| Compound | Space group | System | Method | Remark | Result |
|---|---|---|---|---|---|
| α-cristobalite SiO₂(101) slab bearing 4.9 single silanols (≡Si-OH) per square nanometer of surface | - | band of the Si-O stretch of OH bonded to Si (mixed with the bend of CH bonded to two C and Hf; the lower in wavenumber of 2 such; 2 modes per cell) at the reacting site after the step O-H* + HfCp(NMe2)3 → O-Hf(C5H5)(NMe2)2* + HNMe2, A_cell = 1.6 nm² | r2SCAN+rVV10 | not checked against measurements; the product may have lower forms | IR intensity per cell from the dynamic dipole normal to the surface 51 km/mol |
| thermal ALD of Rh on Rh(111) using CpRh(C2H4)2 followed by CH₃CH(CH₃)OH | - | doses: 10 Pa for 2 s then 100 Pa for 10 s, with 5 s purges | a mean-field microkinetic model on r2SCAN+rVV10//rev-vdW-DF2 (worse than guessing on published processes) | this model missed its lab check; the model has no sink for the precursor's carbon, so any that stays limits growth; the slab's lower magnetic state isn't used; no growth of Rh, with solid C favoured; that may be false, as this functional puts deposition too far uphill; not yet steady | net Rh loading per cycle at T = 200 °C 0.00 atoms/nm² |
| rutile tin dioxide | P4₂/mnm | Y_{Sn}, net spin moment: 1 μB for charge 0, 0 μB for charge -1 | HSE06 + one-dimensional multiphonon theory | from an extrapolated curve; near or past the s-wave limit, so it only shows fast capture; such values missed their lab check badly, and real capture can be far faster | σp(T = 300 K) for direct multiphonon capture of a hole at a defect of charge -1 1.5e-13 cm²; σp(T = 150 K) for direct multiphonon capture of a hole at a defect of charge -1 1.4e-13 cm²; σp(T = 450 K) for direct multiphonon capture of a hole at a defect of charge -1 1.5e-13 cm²; direct multiphonon hole capture coefficient at room temperature for the defect in charge state -1 1.5e-06 cm³/s; activation energy of the hole capture cross section near 300 K for charge state -1 0.00 eV |
| gas-phase ligand-exchange reaction Al(C₂H₅)(CH₃)₂ + Zn(C₂H₅)₂ → Al(C₂H₅)₂(CH₃) + Zn(C₂H₅)(CH₃) | - | - | r2SCAN-D4 on a saddle from the learned potential OrbMol-v2 | not checked against measurements; DFT didn't confirm this saddle | singlet TS electronic energy with respect to the isolated reactants -65.0 kJ mol⁻¹ |
| CCCHO(ads) → CHCC(ads) + O(ads) on the Ir(100) surface | - | - | harmonic transition-state theory on RPBE//rev-vdW-DF2 | - | log10 kf(200 °C) in s⁻¹ 3.8; log10 kf(300 °C) in s⁻¹ 5.4; log10 kf(400 °C) in s⁻¹ 6.6; log10 of the reverse reaction rate per site in s⁻¹ at unit coverages and 300 °C 8.0 |
| gaseous [AlMe2Cl]2 | - | name: chlorodimethylaluminium dimer | binary-encounter-Bethe (BEB) theory on G0W0 levels//ωB97X-D3(BJ) | not checked against measurements | total electron ionization cross section at 12 eV 0.587 Å²; total electron ionization cross section at 15 eV 3.33 Å²; total electron ionization cross section at 20 eV 9.84 Å²; total electron ionization cross section at 30 eV 18.4 Å²; total electron ionization cross section at 50 eV 24.7 Å²; total electron ionization cross section at 70 eV 25.5 Å² |
| W₂C (ditungsten carbide) | P3̄1m | Geᵢ | PBEsol on r2SCAN geometries | not checked against measurements | Ge defect formation energy (reference: elemental bulk Ge) 4.97 eV |
| HfO₂ (hafnia) | Pca2₁ | (Y_{Hf}–Ti_{Hf}) defect complex, charge 0, spin 1/2, about C1 symmetry, nucleus: Y with 7 O at 2.14 to 2.55 Å, part of the defect, 4.67 Å from the atom with the most spin | DFT-HSE06 | a lower, rearranged state exists; the electron may be partly the host's own | local spin population from Voronoi analysis 0.003 electrons; PAW-sphere p spin population of the atom 0.004 electrons; integrated d spin density inside the atomic PAW sphere 0.001 electrons; f-orbital spin population in the atom's PAW sphere 0.001 electrons |
| first intermediate in the aqueous cleavage of the Si-N bond of Si(NH2)2F-N(SiH3)2 (a cluster model of silicon nitride) by HO2⁻ (keeping its O-O bond) | - | 3 further explicit waters, etchant at 1 mol/L, associative path; at this point: adduct | B3LYP-D4/C-PCM | - | length of the Si–N bond to the leaving group 1.773 Å; d(Si–O) of the new bond 1.794 Å; angle θ between the newly formed bond and the bond to the leaving group (LG) 94 deg |
| monoclinic ZrO2 | P21/c | Ge on Zr's site next to Ta on Zr's site, charge +1, atom: Ge with 6 O at 1.86 to 2.17 Å, part of the defect | HSE06 ΔSCF on r2SCAN geometries | such values missed their lab check | Ge 2p XPS chemical shift vs. Ge on the Zr site (q = 0) 0.17 eV |
| InGaZnO₄ (IGZO) | P2/m | (Li_{Zn}–F_{O}) defect complex, cation-ordered model, O sublattice site surrounded by 3 In + 1 Zn at 2.12 Å on average, spin moment 1 μB at charge +1 and 0 μB at charge 0, higher-energy local minimum at charge +1 | DD-r2SCAN | - | generalised configuration coordinate offset ΔQ between the +1 and 0 charge states 2.92 amu^½ Å; maximum ionic displacement between the +1 and 0 charge states 0.16 Å |
| an extra Ir atom in amorphous Ga2O3 | - | mean over cells' lowest sites | DD-PBE0 on r2SCAN geometries | not checked against measurements; a learned potential made the glass | (3+/+) thermodynamic transition level above the valence band edge 3.09 eV |